DFT results

| Compound | Space group | Theory | Mean Cd-site bond distance (CN = 6) [Å] |
|---|---|---|---|
| Cd4CuGaO6 | P2/m | PBEsol | 2.355 |